Calculations on Ga4Zn3Sr2Ge (space group P-4m2) with DFT-r2SCAN yield an absorption cross section per unit volume of a small sphere in water from 400 to 700 nm of 13 μm²/μm³ and an absorption cross section per unit volume of a small sphere in water from 700 to 1350 nm of 5.9 μm²/μm³. Calculations on RhNbTa6 (space group Amm2) with DFT-r2SCAN yield an intraband plasma frequency of 6.36 eV, a √⟨v_F²⟩ of 6.18 ×10⁵ m/s, a ρ·λ of 8.10 ×10⁻¹⁶ Ω m², a smallest intraband plasma frequency of 6.28 eV, a maximum Drude plasma frequency of 6.43 eV and a resistivity–mean free path product along the best axis of 8.00 ×10⁻¹⁶ Ω m². Calculations on NbSbF10 (space group P-1) with r²SCAN+rVV10 yield a m*_DOS (electrons) of 15 m_e, a conduction band effective density of states Nc at 300 K of 1.5e+21 per cm³, a CB1–CB2 separation of 0.01 eV, a hole effective mass of 32 m_e, a DOS effective mass m*_DOS (holes) of 18 m_e and a valence-band effective DOS at 300 K of 1.9e+21 per cm³. With DFT-r2SCAN, we obtain for Ta2Ti4C3As3 (space group C2/c) a formation enthalpy of -0.95 eV atom⁻¹. With r²SCAN+U, we obtain for AgV2O10P2 (space group P21/c) a m*_DOS (electrons) of 9.6 m_e, a conduction band effective density of states Nc at 300 K of 7.5e+20 per cm³, a separation between the lowest conduction band and the next one of the same spin of 0.00 eV, a hole effective mass of 22 m_e, a DOS effective mass m*_DOS (holes) of 16 m_e and a valence-band effective DOS at 300 K of 1.6e+21 per cm³. Calculations on Co2SrSi2 (space group Fddd) with DFT-r2SCAN yield a modulus of the cobalt nuclear quadrupole coupling e²Qq/h of 29.7 MHz, a highest NQR transition frequency for Co of 6.20 MHz, an EFG Vzz (Si) of 5.48 ×10²¹ V/m² and an electric field gradient asymmetry η at the silicon nucleus of 0.53. Calculations on MnSrC (space group P4/nmm) with r²SCAN+rVV10 yield a shear modulus of 35.2 GPa, a modulus of elasticity of 90.3 GPa, a Poisson ratio of 0.28, a mass per unit volume of 4.70 g/cm³, a bulk modulus B of 65.5 GPa and a universal elastic anisotropy (AU) of 5.4. With DFT-HSE06, we obtain for Ca2AlGeAs (space group P21/m) a calculated VBM–CBM gap of 0.32 eV.